With r²SCAN+rVV10, we obtain for a surface Pt atom (bonded to O and 9 Pt, and to Ru of the adsorbate; 1.1 Å below the adsorbate-free surface's top heavy atom) beside the adsorbed product of the step Ru(dmbd)(CO)3 → C9H9O3Ru* + H* (Ru(dmbd)(CO)3 dissociates at a C-H bond of one of the diene's methyls; dmbd = 2,3-dimethylbutadiene) on Pt(111)-(2×2)-O (θ = 1/4, fcc sites) (adsorbed at an areal density of 0.94/nm²) (remark: the program warned about the relaxation's electronic state; the product may have lower forms) a platinum–oxygen bond length of 2.03 Å, a minimum Pt–Pt bond length of 2.69 Å, a longest Pt-Pt bond distance of 3.01 Å and a Pt–Ru bond length to the adsorbate of 2.86 Å.